Calculated properties

Calculations on SrMnTeO6 (P312, no. 149) with r²SCAN+U yield a magnetic moment per atom of 0.00 μ_B/atom.
With DFT (r2SCAN), we obtain for BiSc3Te2 (P6_3/mmc, no. 194) a magnetic moment per atom of 0.00 μ_B/atom.
Calculations on YTa3N6 (P2_1/m, no. 11) with DFT (r2SCAN) yield a density ρ of 10.47 g/cc, an energy relative to competing phases of 58 meV per atom and a cohesive energy per atom of 7.05 eV atom⁻¹.
Calculations on Th3PN3 (R-3, no. 148) with hybrid DFT (HSE06) yield a theoretical E_gap of 1.13 eV.
With DFT (r2SCAN), we obtain for the (111) surface of ScBC (Cmcm) a γ_surf of 1.28 J m-2.
With DFT-PBEsol, we obtain for NiAs-type NiBi (P63/mmc) an elastic shear modulus of 43 GPa and a Young's modulus of elasticity of 114 GPa.
Calculations on the (22-3) surface of BeGeAsP (Cc) with DFT (r2SCAN) yield a γ_surf of 1.06 J m-2.
With DFT (r2SCAN), we obtain for the (10-10) facet of LiHg3 (P6_3/mmc, no. 194) a work function of 3.82 eV.